Computed values

* Nb2CN in R-3m: PBEsol formation energy per atom -0.96 eV/atom
* orthorhombic Ca2Sn: PBE formation energy per atom -0.65 eV/atom
* Ag3PS3 in R3c: PET-OMat-S (machine-learned potential) formation energy per atom -0.11 eV/atom
* LaGe2NbO8 in I-4m2: SevenNet-0 (machine-learned potential) formation energy per atom -2.22 eV/atom
* Rb2Tl2BrCl5 in I4mm: PW91 (remark: doubtful: it includes the strain energy of another functional's geometry) formation energy per atom -1.31 eV/atom
* Hf4Se4Te3S in P3m1: optB88-vdW (remark: doubtful: it includes the strain energy of another functional's geometry) formation energy per atom -1.25 eV/atom
* Ga6AlInO12 in P1: MACE-MPA-0 (machine-learned potential) formation energy per atom -2.08 eV/atom
* HfSnO4 in Cmmm: PBEsol formation energy per atom -2.63 eV/atom
* PtCoGeSi in P4mm: PET-OMat-S (machine-learned potential) formation energy per atom -0.30 eV/atom
* β-Lu2Si2O7: MACE-MPA-0 (machine-learned potential) formation energy per atom -3.46 eV/atom
* Sn3GeO8 in C2/m: PBEsol formation energy per atom -1.75 eV/atom
* GaAl in R-3m: optB86b-vdW (remark: doubtful: it includes the strain energy of another functional's geometry) formation energy per atom 0.03 eV/atom
* InAlSb2 in R3m: PET-OMAD-S+D3(BJ) (machine-learned potential) formation energy per atom 0.00 eV/atom
* NiCu9 in P-6m2: r²SCAN formation energy per atom 0.01 eV/atom
* SnBiSbTe4 in R3m: optB88-vdW (remark: doubtful: it includes the strain energy of another functional's geometry) formation energy per atom -0.22 eV/atom
* 1T-CrTe2 in P-3m1: RPBE (remark: doubtful: it includes the strain energy of another functional's geometry) formation energy per atom -0.20 eV/atom
* Ni2GeSi in Pmc21: LDA formation energy per atom -0.48 eV/atom
* Al3GaTe3Se in Immm: optB86b-vdW (remark: doubtful: it includes the strain energy of another functional's geometry) formation energy per atom -0.30 eV/atom
* NaAg2In3S6 in C2/m: LDA (remark: doubtful: it includes the strain energy of another functional's geometry) formation energy per atom -0.64 eV/atom
* 4Hb-TaSe2 in P63/mmc, sheet, 1 layer: PET-OMat-S (machine-learned potential) (remark: doubtful: it includes the strain energy of another functional's geometry) formation energy per atom -0.79 eV/atom
* Sn5S4Se6 in P-3m1: LDA (remark: doubtful: it includes the strain energy of another functional's geometry) formation energy per atom -0.37 eV/atom
* NbSSe in Cm: PBE (remark: doubtful: it includes the strain energy of another functional's geometry) formation energy per atom -0.93 eV/atom
* HfSe2 in P63/mmc: PET-MAD-S 1.6 (machine-learned potential) (remark: doubtful: it includes the strain energy of another functional's geometry) formation energy per atom -1.33 eV/atom
* CsRbSb4S8 in P1: LDA (remark: doubtful: it includes the strain energy of another functional's geometry) formation energy per atom -0.59 eV/atom
* Ti3MoSi2C6 in C2: PET-OMAD-S (machine-learned potential) formation energy per atom 0.03 eV/atom
* Pb3C2Ge in P3m1: PBE formation energy per atom 1.13 eV/atom
* SrAgAs in P6_3/mmc: LDA formation energy per atom -0.83 eV/atom
* NiCuAl in Cm: AM05 (remark: doubtful: it includes the strain energy of another functional's geometry) formation energy per atom -0.26 eV/atom
* MgZnO2 in Pm: r²SCAN formation energy per atom -2.28 eV/atom
* In4Ga4SSe7 in P3m1: MACE-MPA-0+D3(BJ) (machine-learned potential) formation energy per atom -0.54 eV/atom
* Ca2NH in P-3m1: PBE formation energy per atom -0.73 eV/atom
* ZrCoBi in F-43m: PBE formation energy per atom -0.46 eV/atom